First-principles data

When Mg2Sb2O5 (space group C2/c) is calculated with DFT (PBE), the ΔHf is -1.86 eV per atom. When Hf6SnSi2 (space group P-6) (spin-unpolarized) is calculated with r2SCAN meta-GGA, the ΔHf is -0.63 eV per atom. We ran r2SCAN+rVV10 on MnSnO2(OH)2 (space group Pc) and found that its ΔHf is -1.58 eV per atom. When CuScTi2S6 (space group P-31m) is calculated with r2SCAN+rVV10, the ΔHf is -1.48 eV per atom. When CsLaAuSb (space group R3m) is calculated with r2SCAN+rVV10, the ΔHf is -0.70 eV per atom. We ran r2SCAN+rVV10 on GaHfTaO6 (space group P312) and found that its ΔHf is -3.04 eV per atom. When K2HgCoF6 (space group C2/m) is calculated with r2SCAN meta-GGA, the ΔHf is -2.38 eV per atom. When Mn3O(CN2)2 (space group R-3m) is calculated with r2SCAN meta-GGA, the ΔHf is -0.61 eV per atom. When CsVN2 (space group Fd-3m) is calculated with r2SCAN meta-GGA, the ΔHf is -0.97 eV per atom. We ran r2SCAN+U on Ba2Co2O5 (space group C2/c) and found that its ΔHf is -2.00 eV per atom. We ran DFT (PBE) on SiNH (space group Pca2_1) and found that its ΔHf is -0.62 eV per atom. As measured, CrF3 (R-3c) has a formation enthalpy of -277 kcal/mol (298 K). We ran HSE06 hybrid DFT on chromium(III) fluoride (CrF3) (space group Imma) and found that its ΔHf is -3.05 eV per atom. When SrFeBO4 (space group P6_3) is calculated with r2SCAN+U, the ΔHf is -2.52 eV per atom. We ran r2SCAN+U on LiFeF3 (space group Fddd) and found that its ΔHf is -2.73 eV per atom. We ran HSEsol on RbCdAs (space group P4/nmm) and found that its ΔHf is -0.48 eV per atom. When Ta2ReCo (space group Fm-3m) is calculated with r2SCAN meta-GGA, the ΔHf is -0.32 eV per atom. When Cs4Mn3F12 (space group P2/m) is calculated with r2SCAN+U, the ΔHf is -2.94 eV per atom. In the lab, Cs2SbBr6 (I41/amd) shows a formation enthalpy of -268.3 kcal/mol, or -1.293 eV/atom (298 K). When Cs2SbBr6 (space group R-3m) is calculated with r2SCAN meta-GGA, the ΔHf is -1.30 eV per atom. We ran r2SCAN meta-GGA on Ba2CO2F4 (space group C2/m) and found that its ΔHf is -3.19 eV per atom. We ran r2SCAN+rVV10 on PbLu2Te4 (space group C2/m) and found that its ΔHf is -1.22 eV per atom. When LaAcAg2As4 (space group Cm) is calculated with DFT (PBEsol), the ΔHf is -0.82 eV per atom. When CmAu2Ge2 (space group P2_1/m) is calculated with r2SCAN meta-GGA, the ΔHf is -0.47 eV per atom. When Tl2LaF5 (space group P6_3/mmc) is calculated with DFT (PBE), the ΔHf is -2.89 eV per atom. When MnFe2S4 (space group Pc) is calculated with r2SCAN meta-GGA, the ΔHf is -0.67 eV per atom. We ran r2SCAN meta-GGA on Cs2PdI4Br2 (space group I4/mmm) and found that its ΔHf is -1.02 eV per atom. When FrPdF3 (space group R-3m) is calculated with HSE06 hybrid DFT, the ΔHf is -1.97 eV per atom. We ran r2SCAN meta-GGA on CrVO3 (space group R-3) and found that its ΔHf is -2.54 eV per atom. When Hf2Ni2Hg (space group Cmmm) is calculated with r2SCAN meta-GGA, the ΔHf is -0.40 eV per atom. We ran r2SCAN meta-GGA on mercury indium sulfide (HgIn2S4) (space group P-42c) and found that its ΔHf is -0.60 eV per atom. We ran r2SCAN meta-GGA on Ni4BP (space group P21/m) and found that its ΔHf is -0.40 eV per atom. When NaCu3Fe4O12 (space group Im-3) is calculated with r2SCAN meta-GGA, the ΔHf is -1.25 eV per atom. We ran r2SCAN+rVV10 on Cs2SnAs2S6 (space group P-3m1) and found that its ΔHf is -0.77 eV per atom.